Formula; Symmetry; Method; Energy of formation [eV/atom]
MoNi3; Pmmm; OFR2; -0.01